According to r²SCAN on HSE06 geometries, copper incorporated on the titanium sublattice (Cu_Ti) in rutile TiO₂ (space group P4₂/mnm, no. 136) (charge -1, spin 1, about D2h symmetry, nucleus: Ti with 6 O at 1.90 to 1.99 Å, 2.92 Å from the atom with the most spin, mean of 2 alike) (remark: not checked against measurements) has a quadrupole coupling constant eQV_zz/h for titanium-47 of -18.1 MHz.